The reaction Si-H* + SiCl4 → Si-Cl* + SiHCl3 on H/Si(110) (1 H on each first-layer Si) (1.25 nm² cell) was studied in r²SCAN+rVV10, where its d_TS(Si–Cl) of the bond formed in the reaction equals 2.57 Å, its d_TS(Si–H) of the bond formed in the reaction equals 1.68 Å, its d_TS(Si–H) of the bond cleaved in the reaction equals 1.69 Å, its d_TS(Si–Cl) of the bond cleaved in the reaction equals 2.17 Å, its lower bound on the imaginary frequency of the transition state equals 158 cm⁻¹ and its ΔZPE‡ relative to the separated reactants equals 0.01 eV.